Simulation summary

With PBE+D3(BJ), we obtain for a sheet of HfNCl (space group Pmmn) (1 layer) a hole effective mass (harmonic mean over directions) of 0.369 m_0.
Calculations on monoclinic GeN4Si2 (space group Pm) with DFT-PBE (remark: doubtful: it includes the strain energy of another functional's geometry) yield a formation energy per atom of -0.8 eV atom⁻¹.
With revPBE, we obtain for the (11-20) surface of Hg2PBr (space group R3m) (4.3 Å film) a γ_surf of 0.1 J/m2.
Calculations on MgCdGa4O8 (space group F-43m) with AM05 yield a calculated band gap of 2.3 eV.
With DFT (LDA), we obtain for the (001) surface of MnS (space group Fm-3m) (12.4 Å film) (remark: not the ground state) a WF of 4.3 eV.
With MACE-MPA-0 (machine-learned potential), we obtain for the (110) surface plane of half-Heusler FeSbTa (space group F-43m) (slab thickness = 10.5 Å) a γ_surf of 1.6 J/m2.
With DFT (LDA), we obtain for Ti substituting for V in SbVS4 (space group P-6m2) (1 in 4) a density of states N(E) averaged over approximately E_F ± 0.4 eV of 0.553 states/eV per atom and a spin polarization P close to the Fermi level of -4.58 %.
Calculations on the (11-20) surface plane of trigonal ordered Sc0.25In0.25Al0.5N (space group P3m1) (slab thickness = 6.6 Å) with r2SCAN+D3(BJ) yield a valence band maximum below the vacuum level of 5.0 eV.